hybrid DFT (HSE06) run on zincite (zinc(II) oxide), nitrogen–sulfur complex (NO–SO), charge +2, spin 1/2, about C1 symmetry, nucleus: Zn with 3 O at 1.95 to 1.97 Å and 1 N at 2.05 Å, 2.05 Å from the atom with the most spin (remark: the isotropic part lacks core polarization) finished: ⁶⁷Zn principal hyperfine coupling constant (smallest in magnitude) = -7.61 MHz, ⁶⁷Zn principal hyperfine coupling constant (intermediate in magnitude) = -10.4 MHz, largest-magnitude principal value of the ⁶⁷Zn hyperfine tensor = -11.5 MHz